Relaxed structures from a DFT study of HBr adsorbed on fluorinated anatase TiO2(001), with 4.7 terminal F per nm²

They can include metastable forms and reference structures, such as a clean host or a free molecule. Learned potentials proposed many of the starting structures, and made any amorphous part.

A slab (BrF12HO66Ti36), relaxed in r2SCAN+rVV10 with the first 57 atoms held:
116
Lattice="11.3252 0 0 0 11.3252 0 0 0 27" pbc="T T F"
F 3.768 4.335 5.008
F 7.544 4.325 5
F 11.319 4.337 5.009
F 3.769 6.906 5.009
F 7.546 6.896 5.016
F 11.319 6.907 5.008
O 3.77 1.609 5.82
O 7.545 1.607 5.821
O 11.318 1.609 5.819
O 3.769 9.633 5.819
O 7.543 9.63 5.817
O 11.322 9.633 5.818
Ti 3.769 3.296 6.407
Ti 7.545 3.295 6.405
Ti 11.319 3.296 6.407
Ti 3.769 7.946 6.407
Ti 7.545 7.944 6.408
Ti 11.32 7.946 6.406
Ti 3.769 11.283 6.59
Ti 7.544 11.28 6.59
Ti 11.319 11.283 6.589
O 1.882 3.5 6.858
O 5.658 3.503 6.857
O 9.432 3.503 6.857
O 1.882 7.74 6.858
O 5.657 7.74 6.858
O 9.433 7.743 6.859
O 1.882 11.284 6.949
O 5.657 11.283 6.949
O 9.432 11.28 6.949
O 3.77 3.715 8.383
O 7.545 3.715 8.383
O 11.32 3.714 8.383
O 3.77 7.529 8.384
O 7.545 7.529 8.384
O 11.32 7.528 8.384
O 3.769 11.283 8.504
O 7.545 11.282 8.504
O 11.319 11.285 8.504
Ti 1.884 3.74 8.813
Ti 5.659 3.74 8.813
Ti 9.433 3.74 8.813
Ti 1.882 7.504 8.814
Ti 5.657 7.505 8.814
Ti 9.433 7.505 8.814
Ti 1.882 11.285 8.899
Ti 5.657 11.286 8.899
Ti 9.432 11.286 8.899
O 1.883 5.622 9.229
O 5.657 5.622 9.229
O 9.433 5.622 9.229
O 1.882 1.847 9.27
O 5.657 1.847 9.27
O 9.431 1.847 9.27
O 1.881 9.396 9.271
O 5.657 9.396 9.271
O 9.433 9.396 9.272
O 1.889 3.738 10.809
O 5.657 3.741 10.803
O 9.426 3.738 10.809
O 1.871 7.505 10.846
O 5.657 7.499 10.848
O 9.444 7.505 10.846
O 1.935 11.288 10.85
O 5.657 11.289 10.857
O 9.38 11.288 10.85
Ti 1.887 1.871 11.196
Ti 5.657 1.867 11.197
Ti 9.427 1.871 11.197
Ti 1.862 5.63 11.278
Ti 5.657 5.62 11.268
Ti 9.453 5.63 11.278
Ti 1.913 9.378 11.27
Ti 5.657 9.369 11.273
Ti 9.402 9.378 11.27
O 11.32 1.807 11.583
O 3.774 1.879 11.596
O 7.541 1.879 11.597
O 11.32 5.54 11.666
O 3.769 5.587 11.696
O 7.546 5.587 11.696
O 3.781 9.416 11.7
O 7.533 9.416 11.7
O 11.32 9.519 11.652
O 1.882 1.835 13.154
O 9.432 1.835 13.154
O 5.657 1.863 13.158
O 5.657 5.402 13.222
O 1.882 5.476 13.237
O 9.433 5.476 13.237
O 1.904 9.509 13.241
O 9.41 9.509 13.242
O 5.657 9.557 13.251
Ti 11.32 1.774 13.478
Ti 3.769 1.855 13.501
Ti 7.545 1.855 13.501
F 11.32 7.595 13.527
Ti 11.32 9.57 13.575
Ti 3.765 5.204 13.666
Ti 7.549 5.204 13.666
Ti 11.32 5.324 13.716
Ti 3.777 9.808 13.697
Ti 7.537 9.808 13.697
O 11.32 0.022 14.072
O 11.32 3.571 14.062
O 3.77 0.179 14.24
O 7.544 0.179 14.24
O 3.75 3.516 14.259
O 7.564 3.516 14.259
F 3.787 6.259 15.06
F 7.527 6.26 15.059
F 3.768 8.846 15.156
F 7.546 8.846 15.156
F 11.32 5.942 15.45
H 11.32 7.428 15.864
Br 11.32 8.885 16.193

A slab (BrF12HO66Ti36), relaxed in r2SCAN+rVV10 with the first 57 atoms held:
116
Lattice="11.3252 0 0 0 11.3252 0 0 0 27" pbc="T T F"
F 3.768 4.335 5.008
F 7.544 4.325 5
F 11.319 4.337 5.009
F 3.769 6.906 5.009
F 7.546 6.896 5.016
F 11.319 6.907 5.008
O 3.77 1.609 5.82
O 7.545 1.607 5.821
O 11.318 1.609 5.819
O 3.769 9.633 5.819
O 7.543 9.63 5.817
O 11.322 9.633 5.818
Ti 3.769 3.296 6.407
Ti 7.545 3.295 6.405
Ti 11.319 3.296 6.407
Ti 3.769 7.946 6.407
Ti 7.545 7.944 6.408
Ti 11.32 7.946 6.406
Ti 3.769 11.283 6.59
Ti 7.544 11.28 6.59
Ti 11.319 11.283 6.589
O 1.882 3.5 6.858
O 5.658 3.503 6.857
O 9.432 3.503 6.857
O 1.882 7.74 6.858
O 5.657 7.74 6.858
O 9.433 7.743 6.859
O 1.882 11.284 6.949
O 5.657 11.283 6.949
O 9.432 11.28 6.949
O 3.77 3.715 8.383
O 7.545 3.715 8.383
O 11.32 3.714 8.383
O 3.77 7.529 8.384
O 7.545 7.529 8.384
O 11.32 7.528 8.384
O 3.769 11.283 8.504
O 7.545 11.282 8.504
O 11.319 11.285 8.504
Ti 1.884 3.74 8.813
Ti 5.659 3.74 8.813
Ti 9.433 3.74 8.813
Ti 1.882 7.504 8.814
Ti 5.657 7.505 8.814
Ti 9.433 7.505 8.814
Ti 1.882 11.285 8.899
Ti 5.657 11.286 8.899
Ti 9.432 11.286 8.899
O 1.883 5.622 9.229
O 5.657 5.622 9.229
O 9.433 5.622 9.229
O 1.882 1.847 9.27
O 5.657 1.847 9.27
O 9.431 1.847 9.27
O 1.881 9.396 9.271
O 5.657 9.396 9.271
O 9.433 9.396 9.272
O 1.882 3.742 10.805
O 5.653 3.741 10.805
O 9.438 3.741 10.805
O 1.883 7.501 10.846
O 5.664 7.501 10.846
O 9.425 7.501 10.846
O 1.882 11.286 10.857
O 5.654 11.287 10.857
O 9.436 11.287 10.858
Ti 1.882 1.866 11.198
Ti 5.652 1.866 11.203
Ti 9.438 1.866 11.203
Ti 1.882 5.626 11.263
Ti 5.659 5.627 11.262
Ti 9.431 5.626 11.262
Ti 1.882 9.372 11.282
Ti 5.66 9.372 11.281
Ti 9.43 9.372 11.281
O 3.768 1.862 11.605
O 7.545 1.864 11.594
O 11.322 1.862 11.606
O 3.771 5.602 11.686
O 7.545 5.587 11.689
O 11.319 5.602 11.686
O 3.771 9.397 11.708
O 7.545 9.411 11.708
O 11.319 9.396 11.708
O 1.883 1.873 13.147
O 5.654 1.873 13.154
O 9.435 1.873 13.155
O 1.883 5.415 13.215
O 5.659 5.43 13.219
O 9.431 5.43 13.219
O 1.882 9.596 13.24
O 5.66 9.587 13.242
O 9.429 9.587 13.242
Ti 0.003 1.859 13.522
Ti 3.762 1.859 13.521
Ti 7.545 1.863 13.501
Ti 3.774 5.213 13.664
Ti 7.545 5.205 13.67
Ti 11.316 5.213 13.664
Ti 3.773 9.816 13.684
Ti 7.545 9.829 13.69
Ti 11.317 9.816 13.684
O 3.784 0.183 14.24
O 7.545 0.199 14.25
O 11.305 0.182 14.24
O 3.783 3.535 14.257
O 7.545 3.523 14.265
O 11.307 3.536 14.256
F 0.012 6.242 15.076
F 3.753 6.241 15.076
F 7.545 6.255 15.063
F 3.766 8.815 15.113
F 7.545 8.831 15.12
F 11.324 8.815 15.113
Br 1.876 1.857 16.621
H 1.88 3.277 16.696
